bare Rh(111), surface Rh atom (bonded to 9 Rh, and to O of the adsorbate; 0.1 Å above the adsorbate-free surface's top heavy atom; one of 2 alike) beside intact adsorbed acetone, coverage 1.01 per nm²; r²SCAN+rVV10; minimum Rh–Rh bond length 2.64 Å; largest bonded Rh–Rh distance 2.74 Å; rhodium–oxygen bond distance to the adsorbate 2.14 Å